Computed values

| Compound | Space group | System | Functional | Result |
|---|---|---|---|---|
| ordered CdSe0.8S0.2 | P3m1 | Cu substitutional on Cd | r2SCAN+rVV10, against HSE06's band edges | acceptor ionisation energy (E_A − E_V) 1.00 eV; depth ΔE of the deepest defect level from the closer of E_c and E_v 0.57 eV; photon energy ħω_max at the maximum of the defect emission band 0.46 eV; classical barrier for nonradiative carrier capture 0.45 eV |
| ordered Mg0.25Cd0.75Te | Amm2 | Na substitutional on Mg | r2SCAN+rVV10, against HSE06's band edges | acceptor ionisation energy (E_A − E_V) 0.17 eV; depth ΔE of the deepest defect level from the closer of E_c and E_v 0.17 eV |
| Mg4TeSe2S | P-4m2 | N substitutional on Se | r2SCAN+rVV10, against HSE06's band edges | acceptor ionisation energy (E_A − E_V) 0.72 eV; depth ΔE of the deepest defect level from the closer of E_c and E_v 0.72 eV |
| Cu2ZnSiTeSe3 | Cm | Pd substitutional on Cu | r2SCAN, against HSE06's band edges | acceptor ionisation energy (E_A − E_V) 0.94 eV; depth ΔE of the deepest defect level from the closer of E_c and E_v 0.40 eV |